Simulation summary

r²SCAN run on HfTa3Se3O5 (Pmm2) finished: N(E) within ~0.4 eV of EF = 0.344 states/eV per atom
r²SCAN run on AlCu(11-20) (R-3m), 9.6 Å film finished: work function = 4.38 eV
rev-vdW-DF2 run on MgCuAs(001) (P4/nmm), 12.5 Å film finished: work function = 3.45 eV
HSEsol run on BiSbSeTe2 (R3m), 2D sheet, 1 layer finished: theoretical VBM–CBM gap = 1.35 eV
rev-vdW-DF2 run on WMoSe3Te (P3m1), neutral Li interstitial, 24-atom cell, from the pure elements finished: defect formation enthalpy ΔHf = -0.02 eV
GGA-PBEsol run on MoWN2 (P-6m2) finished: unit-cell parameter a = 2.849 Å, lattice parameter c = 11.41 Å
GGA-PBEsol run on Mg2SiGeAs4 (I-4) finished: cell volume per atom = 24.0 Å^3/atom
r²SCAN run on Pb3C2Ge(11-20) (P3m1), 3.9 Å film (remark: doubtful) finished: work function = 4.31 eV
GGA-PBE run on PtPb, (10-10)-oriented slab, about 11 Å thick, with Bi for the outermost Pb finished: work function = 4.19 eV
optB88-vdW run on Ga2TeSe (P63mc) finished: me* = 0.08 m₀
r²SCAN run on SnPb2Si3Ge6(10-10) (P31m), 18.7 Å film finished: surface energy σ = 0.62 J m-2
GGA-PBEsol run on ZrTaC2 (P4/mmm) finished: cell volume per atom = 11.7 Å^3/atom
optB88-vdW run on NbMoSe4 (P-6m2), point defect W_Mo, 1 in 4 finished: N(E) within ~0.4 eV of EF = 0.397 states/eV per atom
GGA-PBEsol run on Ge2SiN4 (R3m), point defect V_N^{0} (site 3 of 4), 28-atom cell finished: average outward relaxation of the first-neighbor shell around the defect = -0.033 Å, displacement d_max of the most displaced host atom = 0.172 Å
SevenNet-l3i5 (machine-learned potential) run on PtNiSi2 (Pmc21) finished: cell volume per atom = 13.7 Å^3/atom
PET-OMat-S+D3(BJ) (machine-learned potential) run on BiSb3Se3Te3 (P1), point defect Cd_Sb (next to 2 Se and 4 Te), 1 in 9 finished: substitutional energy = -0.31 eV